borophosphosilicate glass (BPSG) with 3 B and 2 P atoms per 14 Si atoms (Si28B6P4O75 cell), reaction P=O + HCl → P(Cl)-OH of one molecule with one P=O bond, selected typical bond: 1.45 Å, bonds from target P to O: 1.45, 1.56, 1.56 and 1.58 Å, coordination of the double-bond O: 1 P by r2SCAN+rVV10 (remark: the glass is a bond-switching model; rough, as the saddle's unstable mode wasn't resolved; includes a lasting rearrangement of the glass) => ΔE_ZPE at the TS (vs. free gas + empty glass) 0.11 eV
α-cristobalite SiO2(101) with 4.9 single silanols per nm², reaction O-AlMe2* + H2O2 → O-AlMe(OMe)* + H2O (oxidant's insertion; following O-H* + AlMe3 → O-AlMe2* + CH4; the grafted Al is bonded to one O and one OH of the surface), 1.63 nm² cell by r2SCAN+rVV10 (remark: not checked against measurements) => energy change on reactant adsorption (adsorbed minus separated) -0.90 eV, reaction energy after byproduct desorption, relative to the separated reactants -4.29 eV, energy of the adsorbed products relative to the separated reactants, prior to desorption -4.91 eV, ΔE for desorption of the volatile product 0.62 eV
SrO-terminated tetragonal SrTiO3(001), initially bare, with 7.4 O per nm² each replaced by 2 Cl, reaction O(surface) + Cl2(g) → 2 Cl(surface) + 1/2 O2(g), 1.21 nm² surface cell by RPBE//r2SCAN+rVV10 (remark: not checked against measurements; a rebuilt layer, which a real surface needn't reach) => cumulative average reaction energy up to this coverage, starting from zero -1.26 eV
wurtzite AlN, complex formed by a Zn-for-Al substitution and an Y-for-Al substitution, charge 0, spin 1/2, about Cs symmetry, nucleus: Al with 4 N at 1.85 to 1.89 Å, 1.87 Å from the atom with the most spin, mean of 2 alike by HSE06 (remark: the isotropic part lacks core polarization) => ²⁷Al isotropic hyperfine coupling constant -23.3 MHz, ²⁷Al anisotropic hyperfine constant b (A∥ = a + 2b) 0.62 MHz
freestanding Hf0.5Zr0.5O2 membrane with (101) faces and 6 cation layers, derived from the tetragonal P42/nmc polymorph, indexed on a 3.6 × 3.6 × 5.2 Å cell, Hf and Zr in alternate planes, with 2 H2O taken up on each face, doped with 2 Y for Hf and 1 O vacancy per 45 Å² cell, dopants in the outermost cation layer at the face with the higher vacuum level before doping by LDA on r2SCAN+rVV10 geometries (remark: not checked against measurements; sensitive to the arrangement of H) => change with doping in E_vac(high) − E_vac(low), with high and low denoting the faces as ranked before doping -1.53 eV
single interstitial Mo atom in a-Al3O3N, energetically preferred site of each cell, arithmetic mean over cells by PBEsol on r2SCAN geometries (remark: not checked against measurements; a learned potential made the glass) => charge-state transition level (+2/+4) referenced to the VBM 0.91 eV, charge-state transition level (+1/+2) referenced to the VBM 1.75 eV, charge-state transition level (0/+1) referenced to the VBM 2.56 eV
gaseous SbMe3, name: trimethylantimony by G0W0@ωB97X-D3(BJ)//ωB97X-D3(BJ) => binding energy of occupied level 1 counted down from the HOMO, degenerate levels counted once 8.5 eV
gas-phase dissociative ionization e⁻ + Fe(CO)3(thf) → Fe(CO)2(thf)⁺ + CO + 2 e⁻, thf: tetrahydrofuran by B2GP-PLYP-D3(BJ)//ωB97X-D3(BJ) (remark: not checked against measurements; spin-contaminated) => thermodynamic threshold energy at 0 K 7.12 eV
In2O3 in the amorphous phase, O atom (neighbours In at 2.06 Å (which has 5 O), In at 2.12 Å (6 O), In at 2.15 Å (6 O); 3.86 Å from the defect) at an O vacancy (charge +2; the missing O was bonded to 4 In; nearest metals In at 2.1 Å, In at 2.1 Å, In at 2.6 Å, In at 3.0 Å and In at 3.5 Å) by HSE06 ΔSCF on r2SCAN geometries (remark: not checked against measurements; a learned potential made the glass; without the cell's charged background, about 0.2 eV higher per unit of positive charge) => O 1s core-level binding energy shift relative to the O average in the defect-free film -0.33 eV
cubic Y2O3 (Ia-3), Hf-for-Y substitution, charge 0, spin 1/2, on the Y site with 6 O at a mean 2.28 Å, about C1 symmetry, nucleus: Hf with 6 O at 2.06 to 2.14 Å, part of the defect, 3.5 Å from the atom with the most spin by HSE06 (remark: hardly checked against measurements for such a metal; the isotropic part lacks core polarization) => ¹⁷⁷Hf HFC principal value A_ii (lowest in magnitude) 16.3 MHz, intermediate-magnitude principal value of the ¹⁷⁷Hf hyperfine tensor 16.4 MHz, largest-magnitude principal value of the ¹⁷⁷Hf hyperfine tensor 17.0 MHz
Mo (Im-3m), B-F pair, with B interstitial and F substituting off-center for Mo,, supercell, N_sites = 108 by r2SCAN (remark: not checked against measurements; may include binding to the vacancy beside F; the interaction reaches far, so further shells and periodic images may matter; only an order of magnitude, with no vibrational entropy) => equilibrium log₁₀[c_pair/(c_1 c_2)] in dilute solution at 100 °C (c_1 and c_2 for unpaired atoms, all concentrations per host atom) 26.1, equilibrium log₁₀[c_pair/(c_1 c_2)] in dilute solution at 400 °C (c_1 and c_2 for unpaired atoms, all concentrations per host atom) 14.3
orthorhombic antipolar Hf0.5Zr0.5O2 (space group No. 61, Pbca) containing magnesium on 6.25% of its cation sites and charge-balancing oxygen vacancies on 3.12% of its O sites, polar-phase (111) in-plane lattice, ε_∥ = -2%, this phase in its lowest-energy epitaxial orientation, single quasirandom Hf15Zr15Mg2O62 supercell by r2SCAN+rVV10 => effective coordination of Mg atoms 5.7, average first-shell bond length of Mg 2.100 Å, effective coordination of Hf atoms 6.7, average first-shell bond length of Hf 2.115 Å, effective coordination of Zr atoms 6.6, average first-shell bond length of Zr 2.129 Å
single interstitial Sn atom in a-Zr2Al2O7, E_F at midgap by r2SCAN (remark: not checked against measurements; a learned potential made the glass) => equilibrium charge state 2 e
Ge(100)-(2×1) surface made up of H–Ge–Ge–SH dimers with all SH groups on one side of the row, band of the symmetric N-C stretch of CH3 bonded to N (3 modes per cell) at the reacting site after the step S-H* + Hf(NMe2)4 → S-Hf(NMe2)3* + HNMe2, cell area 1.3 nm² by PBEsol (remark: the product may have lower forms) => mean bond length ⟨r⟩ of the stretching bonds 1.446 Å
bare CoSi2(111), ending in a Si-Co-Si trilayer, ordered monolayer of the amine C6H7N (R-NH2 → RNH2*, R = phenyl) by BEEF-vdW on rev-vdW-DF2 geometries (remark: not checked against measurements; a small difference, which magnifies errors; at one density or more, not every molecule is bonded to the surface) => grafting energy per additional molecule between grafting densities of 3.28 and 4.10 nm⁻² (negative = favourable) 0.0 eV
Ga2O3 in the amorphous phase, Ga atom (neighbours O at 1.86, 1.96, 1.98 and 2.14 Å; H at 1.62 Å; nearest metal Ga at 3.07 Å; 1.62 Å from the defect) at interstitial H (charge -1; as H on metal; nearest metals Ga at 1.6 Å, Ga at 1.9 Å, Ga at 2.9 Å, Ga at 3.0 Å and Ga at 3.4 Å) by HSE06 ΔSCF on r2SCAN geometries (remark: not checked against measurements; a learned potential made the glass; usually not the lowest form at this charge; includes a lasting rearrangement of the glass; without the cell's charged background, about 0.2 eV higher per unit of positive charge) => Ga 2p core-level binding energy shift relative to the Ga average in the defect-free film -0.37 eV